Calculations on a Ga atom (bonded to 4 O; 3.59 Å from the defect) at an O vacancy (charge 0; the missing O was bonded to 3 In; nearest metals In at 1.8 Å, In at 2.3 Å, In at 2.3 Å, Ga at 3.6 Å and Zn at 3.6 Å) in a-InGaZnO4 at a low density of 5.53 g/cm³ with HSE06 on r²SCAN geometries (remark: such values missed their lab check; a learned potential made the glass) yield a C_Q(⁷¹Ga) of -12.3 MHz.